Calculated properties

[PBE+U] Cr2MnF12 [I-42d]: formation energy from the elements = -2.5 eV/atom
[PBEsol] rhombohedral Pb₂HfZrO₆ [R3m]: formation energy from the elements = -2.6 eV/atom
[PET-OMat-S (machine-learned potential)] orthorhombic GaB₃Sb₄ [Amm2]: formation energy from the elements = 0.4 eV/atom
[MACE-MPA-0 (machine-learned potential)] rhombohedral ScInAl₂O₆ [R3]: formation energy from the elements = -2.9 eV/atom